Simulation summary

With DFT-r2SCAN, we obtain for Be on Zn's site in ZnInGaO4 (R3m) (ordered model, neutral) a distance from Be to O (the nearest O) of 1.71 Å, a stretching force constant between Be and O (the nearest O) of 2.0 eV/Å², a distance from Be to O (the 2nd to 4th nearest O) of 1.75 Å, a stretching force constant between Be and O (the 2nd to 4th nearest O) of 0.9 eV/Å², a distance from Be to O (the 5th nearest O) of 2.76 Å and a stretching force constant between Be and O (the 5th nearest O) of -0.8 eV/Å².